Calculated properties

- wurtzite gallium nitride, aluminum-fluorine pair (Al_Ga–F_N), charge +1, spin 1/2, about Cs symmetry, nucleus: N with 4 Ga at 1.94 to 1.95 Å, 1.94 Å from the atom with the most spin, mean of 2 alike: r2SCAN on HSE06 geometries (remark: this charge is never the stable one; the sign means little, as η is near 1) e²Qq/h (¹⁴N) 0.20 MHz
- cubic BN (boron nitride) (F-43m), carbon-magnesium pair (C_N–Mg_B), charge -1, spin 1/2, about C3v symmetry, nucleus: N with 4 B at 1.55 to 1.58 Å, 2.6 Å from the atom with the most spin, mean of 6 alike: PBEsol on HSE06 geometries (remark: the sign means little, as η is near 1) e²Qq/h (¹⁴N) 0.19 MHz
- wurtzite aluminum nitride, magnesium-sulfur pair (Mg_Al–S_N), charge +1, spin 1/2, about Cs symmetry, nucleus: N with 4 Al at 1.87 to 1.90 Å, 2.92 Å from the atom with the most spin, mean of 2 alike: r2SCAN on HSE06 geometries e²Qq/h (¹⁴N) 0.16 MHz, Voronoi spin population of the atom 0.049 electrons
- beta-silicon nitride, rhodium on the silicon site, charge -1, spin 1, about C1 symmetry, nucleus: N with 2 Si at 1.65 to 1.66 Å and 1 Rh at 2.05 Å, 2.05 Å from the atom with the most spin: r2SCAN on HSE06 geometries e²Qq/h (¹⁴N) -1.59 MHz, Voronoi spin population of the atom 0.182 electrons